At the r2SCAN level, tetragonal Sn2OF2 (P4_2/nmc, No. 137) shows a hole effective mass in the ab plane of 1.7 m_0 and a hole eff. mass (c direction) of 1.1 m_0.
At the r2SCAN level, strontium magnesium molybdate double perovskite (P2_1/c, No. 14) shows a m*_h,b of 2.0 m_0, a m_h* (∥ a) of 2.0 m_0 and a hole effective mass perpendicular to the ab plane of 4.7 m_0.
At the r2SCAN+rVV10 level, C4H7N8NaO3 (P-1) shows a hole effective mass m_h* at 4° from [100] of 3.9 m_0 and a hole mass m_h at 4° off the b-axis of 24 m_0.
At the r2SCAN+rVV10 level, orthorhombic ammonia borane shows a m*_h,b of 1.3 m_0, a m_h* (∥ a) of 2.7 m_0 and a hole eff. mass (c direction) of 3.5 m_0.
According to r2SCAN+rVV10, rhombohedral Cs3Y2Br9 (cesium yttrium bromide) (R-3c, No. 167) has a hole effective mass in the ab plane of 1.8 m_0 and a hole eff. mass (c direction) of 2.4 m_0.
At the r2SCAN+U level, monoclinic Nb2MoO6 (niobium molybdenum oxide) (C2/m, No. 12) shows a hole effective mass at 34° from the c* axis of 3.2 m_0, a m*_h,b of 3.5 m_0 and a hole effective mass along a direction 21° from [10−1] of 9.0 m_0.
According to r2SCAN+rVV10, trigonal RaGaSnH (radium gallium tin hydride) (P3m1, No. 156) has a hole effective mass in the ab plane of 0.16 m_0 and a hole eff. mass (c direction) of 1.2 m_0.
At the r2SCAN level, TlCd2F5 (Cmcm) shows a m_h* (∥ a) of 1.3 m_0, a hole eff. mass (c direction) of 8.1 m_0 and a m*_h,b of 23 m_0.
According to r2SCAN, rhombohedral La2MgNbO6 (lanthanum magnesium niobium oxide) (R-3, No. 148) has a hole effective mass in the ab plane of 8.3 m_0 and a hole eff. mass (c direction) of 9.4 m_0.
According to r2SCAN+rVV10, monoclinic C12H14AgN3O3S (Pc, No. 7) has a hole band mass in a direction inclined at 5° to [001] of 2.1 m_0 and a hole effective mass m_h* at 5° from the (100) normal of 6.4 m_0.
According to r2SCAN+rVV10, AgSbSe2 (C2/c) has a hole effective mass at 27° from the c* axis of 0.25 m_0, a m*_h,b of 0.33 m_0 and an effective hole mass m_h parallel to [10−1] of 0.48 m_0.
According to r2SCAN+rVV10, orthorhombic PbInBr2Cl (Cmcm, No. 63) has a m_h* (∥ a) of 0.61 m_0, a hole eff. mass (c direction) of 1.2 m_0 and a m*_h,b of 4.1 m_0.
According to r2SCAN, Na2SrOsO5 (Immm) has a m_h* (∥ a) of 2.3 m_0, a m*_h,b of 6.2 m_0 and a hole eff. mass (c direction) of 9.6 m_0.
According to r2SCAN+U, triclinic FeGe(BO3)2 (P-1, No. 2) has a hole effective mass m_h* at 3° from [100] of 14 m_0 and a hole effective mass along a direction 3° from [111] of 36 m_0.
At the r2SCAN+rVV10 level, monoclinic Tl2PrPmS4 (thallium praseodymium promethium sulfide) (P2/m, No. 10) shows a hole effective mass perpendicular to the ab plane of 0.23 m_0, a m*_h,b of 0.50 m_0 and a m_h* (∥ a) of 0.50 m_0.
According to r2SCAN, trigonal GdYO2Se (P3m1, No. 156) has a hole effective mass in the ab plane of 0.60 m_0 and a hole eff. mass (c direction) of 4.7 m_0.
At the r2SCAN level, YBO2Te (Cmc21) shows a hole eff. mass (c direction) of 0.26 m_0 and a m_h* (∥ a) of 0.64 m_0.
At the r2SCAN level, triclinic Sm2Mn3Sb4S12 (P-1, No. 2) shows a hole effective mass along a direction 11° from [1−10] of 1.2 m_0, a hole band mass in a direction inclined at 4° to [001] of 2.0 m_0 and a hole effective mass m_h* at 29° from the (100) normal of 8.1 m_0.
At the r2SCAN+rVV10 level, orthorhombic C12H8Br2CoN4 (Pnnm, No. 58) shows a m_h* (∥ a) of 2.0 m_0 and a hole eff. mass (c direction) of 3.4 m_0.
According to r2SCAN+rVV10, triclinic C4H8AsOPS2 (P-1, No. 2) has a hole band mass in a direction inclined at 16° to [001] of 2.7 m_0, an effective mass of holes at 13° to the ac-plane normal of 5.8 m_0 and a hole effective mass m_h* at 22° from [100] of 9.5 m_0.
At the r2SCAN+rVV10 level, monoclinic C24H14N2 (P2_1, No. 4) shows a hole effective mass along a direction 14° from [101] of 11 m_0, a m*_h,b of 12 m_0 and a hole effective mass along a direction 9° from [10−1] of 24 m_0.
At the r2SCAN+rVV10 level, monoclinic Na2Ce2NpS6 (sodium cerium neptunium sulfide) (C2/m, No. 12) shows a m*_h,b of 15 m_0 and a hole effective mass m_h* at 2° from [100] of 17 m_0.
At the r2SCAN+rVV10 level, monoclinic Pb2HgS2I2 (C2/m, No. 12) shows a m*_h,b of 1.4 m_0, a hole effective mass at 8° from the c* axis of 2.3 m_0 and a hole effective mass m_h* at 8° from [100] of 6.2 m_0.
According to r2SCAN+U, orthorhombic Ag2NiCl4 (silver nickel chloride) (Cmmm, No. 65) has a m_h* (∥ a) of 0.45 m_0, a hole eff. mass (c direction) of 0.69 m_0 and a m*_h,b of 6.5 m_0.
At the r2SCAN+U level, KMnInF6 (P-31c) shows a hole effective mass in the ab plane of 40 m_0.
At the r2SCAN level, K3Hg2SbO6 (C2/m) shows a m_h* (∥ a) of 1.4 m_0, a m*_h,b of 2.8 m_0 and a hole effective mass perpendicular to the ab plane of 4.2 m_0.
According to r2SCAN+rVV10, monoclinic RbAuSe2S (C2/c, No. 15) has a hole effective mass m_h* at 19° from the (100) normal of 0.47 m_0, a hole band mass in a direction inclined at 19° to [001] of 1.1 m_0 and a m*_h,b of 1.2 m_0.
According to r2SCAN, Cs3AgCa2F9 (C2/m) has a m*_h,b of 22 m_0 and a hole effective mass along a direction 19° from [10−1] of 43 m_0.
At the r2SCAN+rVV10 level, monoclinic LiIn2GaI4 (lithium indium gallium iodide) (P2/m, No. 10) shows a m*_h,b of 0.20 m_0, an effective hole mass m_h parallel to [10−1] of 0.26 m_0 and an effective hole mass m_h parallel to [101] of 0.30 m_0.
According to r2SCAN, rhombohedral Na3LiCe3S8 (sodium lithium cerium sulfide) (R-3m, No. 166) has a hole effective mass in the ab plane of 1.8 m_0 and a hole eff. mass (c direction) of 2.2 m_0.
According to r2SCAN+U+rVV10, MgInVCl6 (C2) has a hole effective mass at 2° from the c* axis of 0.53 m_0, a hole effective mass m_h* at 2° from [100] of 0.83 m_0 and a m*_h,b of 1.4 m_0.
At the r2SCAN level, BaVAsO6 (P312) shows a hole effective mass in the ab plane of 4.8 m_0 and a hole eff. mass (c direction) of 1.3 m_0.